Calculated properties

Formula & Functional & E$_{m}$ [eV] \\
\hline
O→Si⁴⁺→O hopping pathway for O in a-SiO$_{2}$ at ε = +5.0% (structure G, site 62, θ(Si–O–Si) = 130°, 134°) & HSE06 (CP2K, on relaxed structures) & 1.61 \\
B hopping along O-Si⁴⁺-O in amorphous SiO2 with an oxygen vacancy (around 126: Si-O-Si 162° and 131°) & HSE06 (CP2K, on relaxed structures, auxiliary basis: admm-tzp, force limit: 0.2, mesh: 1) & 1.94 \\